DFT results

Compound & Symmetry & Case & Functional & Remark & Result \\
\hline
clean GaSb(110) & - & reaction Mg (adatom) + Ga (top layer) → Mg (top layer) + Ga (adatom) (an adatom's exchange into the top layer), 1.58 nm² cell & r²SCAN+rVV10 & not checked against measurements & reaction energy, E(products) − E(reactants) 0.26 eV; ΔE to the best-site product found 0.11 eV \\
gas-phase dissociative electron attachment e⁻ + BMe3(NH3) → BMe2(NH3)⁻ (as loosely held pieces) + CH3 & - & - & r²SCAN-D4//ωB97X-D3(BJ) & not checked against measurements & reaction threshold energy from thermochemistry at 0 K 4.45 eV \\
ScGe (scandium monogermanide) & No. 63 & r²SCAN meta-GGA geometry, axes labelled b, a, c from longest to shortest & PBEsol + Boltzmann transport with a constant mean free path & the same calculation in r2SCAN missed its lab check; so anisotropic that a polycrystal's value can lie far from the mean & apparent carrier conc. n$_{Hall}$ at 295 K (from magnitude of avg. R$_H$) 2.15 ×10²² cm⁻³; μ$_H$(295 K) per nm of mean free path 1.84 cm²/Vs \\
amorphous GaZnO_x (Ga/Zn = 5/1) & - & O atom (bonded to 3 Ga; 3.59 Å from the defect) at an O vacancy holding one H (charge +1; as H on metal; the missing O was bonded to 3 Ga; nearest metals Ga at 1.8 Å, Ga at 2.0 Å, Ga at 2.0 Å, Zn at 3.2 Å and Ga at 3.4 Å) & r²SCAN & not checked against measurements; a learned potential made the glass; includes a lasting rearrangement of the glass; without the cell's charged background, about 0.2 eV higher per unit of positive charge; with the core hole its sign may differ & initial-state O 1s core-level shift (CLS) from the mean O binding energy in the defect-free film 0.82 eV; O 1s binding energy shift without final-state effects, relative to the same atom in the absence of the defect 0.54 eV \\
clean W(110) surface & - & surface W atom (bonded to 10 W, and to Al of the adsorbate; level with the adsorbate-free surface's top heavy atom; one of 2 alike) beside reacted AlMe2(OiPr) (split into C4H10AlO (on W) and CH3 (on W)), adsorption density 0.88 nm⁻² & PBEsol ΔSCF on r²SCAN+rVV10 geometries & its lab check passed, but had no case like this; other products may be lower & E$_B$(W 4f7/2) (E$_F$ = 0, calibrated to one experimental line) 31.00 eV; W 4f7/2 BE shift from the substrate signal -0.39 eV \\
otherwise Cl-covered Si(001)-2×1 & - & reaction AsCl3(g) → AsCl2* + Cl* (dissociative adsorption) at the two atoms of one dimer (bare Si and bare Si), 2.36 nm² cell & HSE06-D3(BJ)//r²SCAN+rVV10 & not checked against measurements & E(product) − E(separated reactants) -3.00 eV \\
P21/c HfO$_2$ with 3.12% of the cations replaced by Ba, charge-balanced by O vacancies at 1.56% site concentration & - & coherent with the (111) plane of the polar phase at +1% biaxial strain, in its own most stable orientation, one SQS supercell (Hf$_{31}$BaO$_{63}$) & HSE06 on r²SCAN+rVV10 geometries & not checked against measurements & calculated energy gap (counting any defect levels) 5.57 eV \\
gas-phase dissociative ionization e⁻ + MoMeF2 → MoF2 + CH3⁺ + 2 e⁻ & - & - & PBE0-D3(BJ)//ωB97X-D3(BJ) & not checked against measurements & reaction threshold energy from thermochemistry at 0 K 12.60 eV \\
gas-phase dissociative electron attachment e⁻ + PCl2(SMe) → PCl2 + SMe⁻ & - & - & ωB97M-V//ωB97X-D3(BJ) & not checked against measurements & reaction threshold energy from thermochemistry at 0 K 0.88 eV \\
zinc-blende aluminium arsenide & - & Zn interstitial & DD-RSH-CAM & a further charge may be stable; a lower state may be missing; this method missed its lab check & most positive stable charge state 2 e; lower limit of the stable charge states 0.00 e \\
amorphous HfO2 with 6.7 OH per nm² & - & inhibitor layer of acetylacetone (enol) (bound by Hacac + OH* → C5H7O2* + H2O), 1.19 nm² cell & HSE06-D3(BJ)//r²SCAN+rVV10 & r2SCAN+rVV10 missed its lab check on layers' densities and losses; one patch of a glass that a learned potential made & reaction energy per added molecule from 0 to 0.8 per nm² -0.68 eV; reaction energy per added molecule from 0.8 to 1.7 per nm² -0.64 eV; reaction energy per added molecule from 1.7 to 2.5 per nm² -0.72 eV; reaction energy per added molecule from 2.5 to 3.3 per nm² -0.35 eV; reaction energy per added molecule from 3.3 to 4.2 per nm² 0.62 eV \\
homogeneous gas reaction in which WF$_6$ and AlI$_3$ swap ligands to yield WF$_5$I and AlFI$_2$ & - & - & ωB97M-V//ωB97X-D3(BJ) (ωB97X-V for some structures) & - & Eckart tunnelling correction κ for the highest-energy TS at 100 °C 1; Eckart tunnelling correction κ for the highest-energy TS at 200 °C 1; Eckart tunnelling correction κ for the highest-energy TS at 300 °C 1; Eckart tunnelling correction κ for the highest-energy TS at 400 °C 1 \\